Simulation summary

| Crystal | System | Functional | Remark | n-type SBH difference between polarization states (away from minus toward the electrode) [eV] |
|---|---|---|---|---|
| a shorted capacitor of polar (Pca21) Hf0.5Zr0.5O2 (001) between Mo(110) electrodes | 8 cation planes thick, ordered alloy, bcc Mo strained to fit the film, abrupt single-domain model, polarization counted from cubic fluorite, with 1/2 O removed and 1/2 N added for each outermost cation at its top interface, at the bottom electrode | TASK on r²SCAN+rVV10 geometries | the same calculation in r2SCAN+rVV10 missed its lab check; includes any change in the interface's bonding | 0.19 |